Calculated properties

- Hf6CuGa2 [P-62m]: PET-OMat-S (machine-learned potential) elastic stiffness c44 73.01 GPa, Hill-averaged Poisson ratio 0.354, longitudinal sound speed in the polycrystalline material 3.743 km s⁻¹, speed of sound (shear waves, polycrystal) 1.779 km s⁻¹, ΘD (elastic) 221.0 K